## dissociation of adsorbed CH₃CO into adsorbed CH₂CO and H on Rh(111)
rev-vdW-DF2 results
length of the breaking C-H bond in the transition state: 1.52 Å
ν‡ (magnitude of the imaginary frequency, fixed slab): 873 cm-1
total net Bader charge of the adsorbed species in the TS geometry: -0.37 e
ZPE correction to the forward barrier: -0.16 eV

## surface reaction CH₃C(C)C(CH)(CH₃)O* + O* ⟶ CH₃C(C)C(C)(CH₃)O* + OH* on the Ru(0001) slab
rev-vdW-DF2 results
length of the breaking C-H bond in the transition state: 1.50 Å
H-O bond length in the transition state (forming bond): 1.31 Å
ν‡ (magnitude of the imaginary frequency, fixed slab): 1571 cm-1
total net Bader charge of the adsorbed species in the TS geometry: -1.95 e
ZPE correction to the forward barrier: -0.12 eV

## conversion of surface-bound cyclo[CH(O)CH₂CH₂CHCHCH₂CH₂CH] to cyclo[CCH(O)CH₂CH₂CHCHCH₂CH₂] by O adatoms, with OH* as co-product, on Ir(111)
rev-vdW-DF2 results
length of the breaking C-H bond in the transition state: 1.32 Å
H-O bond length in the transition state (forming bond): 1.27 Å
ν‡ (magnitude of the imaginary frequency, fixed slab): 1388 cm-1
total net Bader charge of the adsorbed species in the TS geometry: -1.07 e
ZPE correction to the forward barrier: -0.08 eV

## elementary step cyclo[C(CH₂CH₃)CH₂CH₂CHCHCH]* → cyclo[C(CH₂CH₃)CH₂CHCHCHCH]* + H* on the Mo(111) surface
rev-vdW-DF2 results
length of the breaking C-H bond in the transition state: 1.51 Å
ν‡ (magnitude of the imaginary frequency, fixed slab): 918 cm-1
total net Bader charge of the adsorbed species in the TS geometry: -1.00 e
ZPE correction to the forward barrier: -0.15 eV

## CH₃C(C)CH₂* → CH₂C(C)CH₂* + H* on the Mo/N-terminated β-Mo₂N(001) surface
rev-vdW-DF2 results
length of the breaking C-H bond in the transition state: 1.54 Å
ν‡ (magnitude of the imaginary frequency, fixed slab): 965 cm-1
total net Bader charge of the adsorbed species in the TS geometry: -1.33 e
ZPE correction to the forward barrier: -0.14 eV